Simulation summary

## Na2AgSb (sodium silver antimonide) (#63)
DFT-r2SCAN results
shear modulus: 16 GPa
Young's modulus: 40 GPa